Relaxed structures from a DFT study of the gas-phase protolysis Sn(CH3O)3(CH3) + CH3OH → Sn(CH3O)4 + CH4

They can include metastable forms and fragments. Learned potentials proposed many of the starting structures.

The reactants' complex (5 C, 16 H, 4 O and 1 Sn atoms, singlet), relaxed in ωB97X-D3(BJ):
26
pbc="F F F"
Sn 0.235 0.447 -0.307
C 1.208 1.262 -1.981
H 1.133 0.56 -2.822
H 0.737 2.218 -2.246
H 2.268 1.415 -1.74
C -2.142 1.593 1.063
H -3.12 1.9 0.649
H -2.228 0.531 1.365
H -1.965 2.187 1.979
O -1.127 1.817 0.111
C -2.069 -1.065 -1.264
H -1.844 -1.059 -2.348
H -2.697 -1.949 -1.056
H -2.67 -0.164 -1.041
O -0.896 -1.149 -0.482
C 0.862 1.134 2.52
H 0.611 2.167 2.224
H 1.721 1.172 3.211
H -0.002 0.717 3.069
O 1.209 0.327 1.412
C 1.705 -2.66 -0.567
H 2.619 -3.264 -0.442
H 0.927 -2.991 0.137
H 1.322 -2.788 -1.587
O 2.003 -1.272 -0.397
H 2.199 -1.087 0.539
